{"formula": "In4P3As", "sg": "#8", "xc": "GGA-PBEsol", "harmonic average of the effective mass of holes over crystal directions [m0]": 0.094, "Hill-averaged shear modulus GH [GPa]": 30.65, "Hill-averaged Young's modulus [GPa]": 79.43, "Poisson's ratio (Voigt–Reuss–Hill average)": 0.296, "estimated Vickers hardness (empirical correlation) [GPa]": 4.628}
{"formula": "Sb2Te3", "sg": "#62", "case": "freestanding sheet, thickness of 2 layers", "xc": "PBE+D3(BJ)", "remark": "doubtful", "harmonic average of the effective mass of holes over crystal directions [m0]": 0.715}
{"formula": "ZnCdIn4O8", "sg": "F-43m", "xc": "WC", "remark": "doubtful", "harmonic average of the effective mass of holes over crystal directions [m0]": 1.677}
{"formula": "NaAg3I4", "sg": "#215", "xc": "GGA-PBE", "harmonic average of the effective mass of holes over crystal directions [m0]": 0.593, "Hill-averaged shear modulus GH [GPa]": 3.92, "Hill-averaged Young's modulus [GPa]": 11.07, "max. Γ phonon freq. (computed cell) [1/cm]": 144.3, "mixing energy relative to AgI and NaI in the F-43m structure [meV per atom]": 5.033}
{"formula": "Pb3Cd2S3Te2", "sg": "#160", "xc": "GGA-PBEsol", "harmonic average of the effective mass of holes over crystal directions [m0]": 0.481}
{"formula": "r-BN", "case": "freestanding sheet, thickness of 2 layers", "xc": "LDA", "harmonic average of the effective mass of holes over crystal directions [m0]": 1.341}
{"formula": "Sn3Ge5S4Se4", "sg": "#6", "xc": "rev-vdW-DF2", "remark": "doubtful: differences from other cells or methods may come from unequal k-meshes, smearings or other settings", "harmonic average of the effective mass of holes over crystal directions [m0]": 0.344}
{"formula": "Al2AsSb", "sg": "#160", "xc": "TPSS", "harmonic average of the effective mass of holes over crystal directions [m0]": 0.211}
{"formula": "Ga4ScAlN6", "sg": "Cm", "xc": "GGA-PBE", "remark": "doubtful", "harmonic average of the effective mass of holes over crystal directions [m0]": 0.549}
{"formula": "Sn2Ge2SSe3", "sg": "#6", "case": "freestanding sheet, thickness of 2 layers", "xc": "rev-vdW-DF2", "harmonic average of the effective mass of holes over crystal directions [m0]": 0.281}
{"formula": "HfZrCl8", "sg": "#3", "xc": "LDA", "remark": "doubtful", "harmonic average of the effective mass of holes over crystal directions [m0]": 1.386}
{"formula": "MgZnAl4O8", "sg": "#216", "xc": "WC", "remark": "doubtful", "harmonic average of the effective mass of holes over crystal directions [m0]": 1.065}
{"formula": "rucklidgeite (PbBi2Te4)", "sg": "R-3m", "case": "sheet, 1 layer", "xc": "rVV10", "harmonic average of the effective mass of holes over crystal directions [m0]": 0.811}
{"formula": "HfSnGe2O8", "sg": "#10", "xc": "LDA", "harmonic average of the effective mass of holes over crystal directions [m0]": 1.485}
{"formula": "Sn2GeSi", "sg": "#160", "xc": "r²SCAN", "remark": "doubtful: the gap is so narrow that the bands may be inverted", "harmonic average of the effective mass of holes over crystal directions [m0]": 0.043}
{"formula": "Hf2ZrS6", "sg": "#12", "xc": "PBE+D3(BJ)", "harmonic average of the effective mass of holes over crystal directions [m0]": 0.636}